BaI2 (barium iodide) (No. 225) was studied in HSE06, where its calculated bandgap equals 4.51 eV. Cu3TiO4 (No. 10) was studied in r2SCAN+U, where its largest atom-resolved magnetic moment equals 0.69 μB, its net magnetization equals 0.00 T and its ferromagnetic stabilization energy relative to the lowest competing magnetic order equals -2 meV per magnetic atom. The (010) surface of GeSiB6 (Imma) was studied in r2SCAN (remark: may be polar), where its surface formation energy equals 1.93 J m⁻². The (001) surface plane of MoB (molybdenum monoboride) (No. 62) was studied in r2SCAN, where its surface formation energy equals 3.08 J m⁻². Within r2SCAN+rVV10, from the optical spectrum, Sr2YO3 (No. 71) is found to have a Drude plasma frequency of 4.38 eV. Within HSE06, InTa(CN2)F4 (I-4m2) (remark: without LO-TO splitting) is found to have an ω_max(Γ) of 2095 cm-1. MoRe2B6 (No. 194) was studied in time-dependent r2SCAN, where its main peak position of the TDDFT energy-loss function equals 26.8 eV. Mg3TeSe2 (No. 194) was studied in HSE06, where its calculated bandgap equals 1.58 eV. Within r2SCAN+rVV10, MgCdTeSe (No. 160) is found to have a ρ of 4.69 g cm⁻³, an energy relative to competing phases of 72 meV/atom and a cohesive energy of 3.01 eV/atom. Within r2SCAN+U, MoO(PO4) (Cc) is found to have a magnetic moment of 0.00 Bohr magnetons per atom. Sc3O2S2 (No. 166) was studied in r2SCAN+rVV10, where its calculated bandgap equals 0.00 eV. Within r2SCAN, Pa3Rh3Sb4 (No. 220) is found to have a magnetic moment of 0.00 Bohr magnetons per atom.